When the neutral Fe vacancy (site 6 of 6) in monoclinic Fe6CoPtNi4 in Cm (36 atoms per supercell) is calculated with HSE06 (remark: doubtful: the cells may be in different spin or electronic states, so their differences needn't come from the stated change), the density of states within about 0.4 eV of the Fermi energy is 0.345 states/eV per atom, the spin polarisation near the Fermi level is -37.14 %, the net spin magnetic moment per cell is 68.27 Bohr magnetons and the highest spin moment of any atom is 3.415 Bohr magnetons. We ran PBEsol on Fe substituting for Ni in Mn2IrCo2NiGa2 in P-4m2 (1 in 4) and found that its density of states within about 0.4 eV of the Fermi energy is 0.601 states/eV per atom, its spin polarisation near the Fermi level is 44.41 %, its net spin magnetic moment per cell is 34.01 Bohr magnetons and its highest spin moment of any atom is 3.040 Bohr magnetons.